r2SCAN meta-GGA gives C at the symmetric [1-100] tilt grain boundary with (11-21) boundary plane in hcp Ru (lowest-energy interstitial site, one solute atom per 0.84 nm²) (remark: this method missed its lab check) a segregation energy relative to an interstitial site in bulk Ru (negative = favorable segregation) of -0.34 eV.